- iridium silicide (Ir4Si5) [P21/m, #11], Sn_Ir (next to 3 Ir and 7 Si), 1-in-16 replacement: r2SCAN+SOC density of states within about 0.4 eV of the Fermi level 0.184 states/eV per atom